Calculated properties

HSE06 ΔSCF on r2SCAN geometries predicts that Lu on Hf's site next to Si on Hf's site in monoclinic HfO2 (P21/c) (charge -1, atom: Lu with 7 O at 2.12 to 2.32 Å, part of the defect) (remark: such values missed their lab check, which had only other elements) has a Lu 4d XPS chemical shift vs. Lu on the Hf site (q = -1) of 0.43 eV.